amorphous SiO2 with 4.1 OH per 100 Å² of surface, reaction O-H* + AlMe2(OiPr) → O-AlMe2* + iPrOH (AlMe2(OiPr) = isopropoxodimethylaluminium) at a full inhibitor layer of acetic acid (bound by AcOH + OH* → C2H3O2* + H2O; 3.4 per nm²), surface cell area 1.45 nm², p = 10 Pa
functional: transition-state theory on r2SCAN+rVV10
remark: not checked against measurements; one patch of a glass that a learned potential made; the slab has a lower form; with estimated vibrations
log10[k_des(product) (s⁻¹)] at 250 °C: 12.9
log10 of the reaction probability per impingement at T = 250 °C: -3.2